Q: What does r2SCAN meta-GGA give for AgCd2GaO4 in P-3m1?
A: The volumetric mass density is 6.89 g/cm3, the energy relative to competing phases is 204 meV atom⁻¹, the atomization energy per atom is 3.54 eV per atom and the density of states at the Fermi level is 0.11 per eV per atom.

Q: What does HSE06 hybrid DFT give for Li2BaSi2N4 in P2/m?
A: The computed smallest valence-to-conduction band separation at the same k-point is 4.53 eV and the volumetric mass density is 3.42 g/cm3.

Task: estimate the optB86b-vdW result for bismuth oxide in P4/nmm.
Answer: enthalpy of formation -1.24 eV per atom
As measured, Bi2O3 (P21/c) has a formation enthalpy of -577 kJ/mol, or -1.196 eV/atom (298 K).

Task: estimate the r²SCAN+rVV10 result for ZrI2Cl in Pmm2.
Answer: mean atomic volume 35.4 A^3/atom

Task: estimate the r²SCAN+U result for CoMnI4 in P2221.
Answer: net magnetic moment μ 0.00 μB per atom

Task: estimate the r2SCAN meta-GGA result for EuCuSeF in P4/nmm.
Answer: enthalpy of formation -2.20 eV per atom

Task: estimate the r2SCAN meta-GGA result for Mn2Ni2SnAs in I-42d.
Answer: volumetric mass density 7.38 g/cm3, atomization energy per atom 3.95 eV per atom and density of states at the Fermi level 0.40 per eV per atom

Task: estimate the HSE06 hybrid DFT result for Pb2ZnF6 in Cmce.
Answer: computed E_g 6.03 eV

Q: What does HSEsol give for Mg3BePo4 in I-42m?
A: The net magnetic moment μ is 0.00 μB per atom.

Task: estimate the r2SCAN meta-GGA result for ZrNbGa in P4/nmm.
Answer: volumetric mass density 7.43 g/cm3, energy relative to competing phases 7 meV atom⁻¹, atomization energy per atom 5.49 eV per atom and density of states at the Fermi level 0.80 per eV per atom

Q: What does r2SCAN meta-GGA give for Sc2Co3RuSi4 in P-4m2?
A: The bulk elastic modulus is 171 GPa.

Task: estimate the r²SCAN+U result for KCoF4 in Cmc21.
Answer: largest atomic magnetic moment 3.06 Bohr magnetons, volume magnetization μ_0M 0.00 T and energy of the lowest non-ferromagnetic order relative to the ferromagnetic state -80 meV per magnetic atom

Task: estimate the DFT (PBE) result for Li3CuMn2S4 in I-42m.
Answer: volumetric mass density 2.94 g/cm3 and atomization energy per atom 3.71 eV per atom

Task: estimate the r²SCAN+rVV10 result for K3O(N3) in Cc.
Answer: enthalpy of formation -0.63 eV per atom

Q: What does r2SCAN meta-GGA give for Y4ScNi2Bi in I4/mcm?
A: The enthalpy of formation is -0.49 eV per atom.

Q: What does r2SCAN meta-GGA give for Mg3Ni2As in Fd-3m?
A: The enthalpy of formation is -0.32 eV per atom.

Task: estimate the r2SCAN meta-GGA result for rock-salt VN in Fm-3m (no spin).
Answer: volumetric mass density 6.26 g/cm3, atomization energy per atom 5.88 eV per atom and density of states at the Fermi level 0.83 per eV per atom
Experiment gives VN (Fm-3m) a cohesive energy of 293 kcal/mol, or 6.35 eV per atom. Experiment gives VN (rock-salt (B1), Fm-3m) a density of 6.13 g/cm³ (theoretical density from lattice constant).

Task: estimate the DFT (PBE) result for Ti4Fe5Sb4 in P-43m.
Answer: mean atomic volume 16.2 A^3/atom

Q: What does HSE06 hybrid DFT give for SmBi2O4Cl in P4/mmm (remark: 4f levels left out)?
A: The computed E_g is 2.26 eV.

Q: What does DFT (PBE) give for LiSAF in F-43m?
A: The mean atomic volume is 12.6 A^3/atom.

Q: What does a study of an altermagnet's splitting in HSE06 (with r²SCAN+U's k-mesh correction) give for MnPtO4 in I41md (remark: from a coarse k-mesh)?
A: The HSE06-calculated average altermagnetic (AM) splitting of opposite-spin bands is 0.074 eV.

Task: estimate the HSE06 hybrid DFT result for Fr3AuSn4 in P-4m2.
Answer: computed E_g 0.78 eV

Q: What does r²SCAN+U give for Mg3Fe3O8 in R-3m (remark: the magnetic order is undecided)?
A: The largest atomic magnetic moment is 3.74 Bohr magnetons, the volume magnetization μ_0M is 0.48 T, the magnitude of the spin polarisation of the Fermi-level density of states is 99 % and the energy of the lowest non-ferromagnetic order relative to the ferromagnetic state is -66 meV per magnetic atom.

Q: What does r²SCAN+rVV10 give for GdWO3N in P1?
A: The net magnetic moment μ is 0.00 μB per atom.